Simulation summary

We ran DFT (r2SCAN) on cesium barium iodide (Cs4BaI6) in I4/mmm and found that its crystallographic density D_x is 4.45 g cm⁻³, its E_compound − E_competing phases is 58 meV per atom and its atomization energy per atom is 2.93 eV per atom. When cesium mercury sulfide (Cs2HgS) in R3m is calculated with r2SCAN+rVV10, the crystallographic density D_x is 4.45 g cm⁻³, the E_compound − E_competing phases is 143 meV per atom and the atomization energy per atom is 2.17 eV per atom. When Tl2WO4 in C2 is calculated with DFT (r2SCAN), the crystallographic density D_x is 7.90 g cm⁻³, the E_compound − E_competing phases is -36 meV per atom and the atomization energy per atom is 5.12 eV per atom. Experiment gives Tl2WO4 (hexagonal) a density of 7.854 g/cm³. We ran DFT (r2SCAN) on Ba7Ga2(PO4)6 in R3 and found that its crystallographic density D_x is 4.44 g cm⁻³, its E_compound − E_competing phases is 25 meV per atom and its atomization energy per atom is 5.69 eV per atom. We ran DFT (r2SCAN) on RhZn2 in P4/mmm and found that its crystallographic density D_x is 7.88 g cm⁻³, its E_compound − E_competing phases is 77 meV per atom, its atomization energy per atom is 3.15 eV per atom and its density of states at the Fermi energy is 0.26 per eV per atom. We ran DFT (r2SCAN) on manganese platinum arsenide (MnPt5As) in P4/mmm and found that its crystallographic density D_x is 16.59 g cm⁻³, its E_compound − E_competing phases is -6 meV per atom, its atomization energy per atom is 5.36 eV per atom and its density of states at the Fermi energy is 0.40 per eV per atom. We ran r2SCAN+rVV10 on lanthanum ruthenium iodide (La2Ru2I) in P6_3/mmc and found that its crystallographic density D_x is 7.05 g cm⁻³, its E_compound − E_competing phases is 1 meV per atom, its atomization energy per atom is 5.35 eV per atom and its density of states at the Fermi energy is 0.31 per eV per atom. When AgGaSiSe4 in I-4 is calculated with DFT (r2SCAN), the crystallographic density D_x is 4.95 g cm⁻³ and the atomization energy per atom is 3.42 eV per atom. In experiments on AgGaSiSe4 (orthorhombic), the density is 5.003 g/cm³ (180 K, calculated from X-ray cell). We ran DFT (PBEsol) on lutetium thorium boride (LuThB4) in P6/mmm and found that its crystallographic density D_x is 10.40 g cm⁻³ and its density of states at the Fermi energy is 0.26 per eV per atom. We ran DFT (r2SCAN) on sodium cadmium fluoride (NaCdF3) in R-3 and found that its crystallographic density D_x is 4.47 g cm⁻³ and its atomization energy per atom is 3.61 eV per atom. We ran DFT (r2SCAN) on L10 TaIr and found that its crystallographic density D_x is 19.59 g cm⁻³, its E_compound − E_competing phases is 0 meV per atom, its atomization energy per atom is 8.15 eV per atom and its density of states at the Fermi energy is 0.68 per eV per atom. We ran r2SCAN+rVV10 on thallium vanadium selenide (Tl3VSe4) in I-43m and found that its crystallographic density D_x is 7.05 g cm⁻³, its E_compound − E_competing phases is -48 meV per atom and its atomization energy per atom is 3.48 eV per atom.